Calculated properties

- CaMg9Co2 (P6/mmm): DFT (PBEsol) E_f 0.10 eV/atom
- Ge3Si5C5Sn3 (Pm): rev-vdW-DF2 E_f 0.48 eV/atom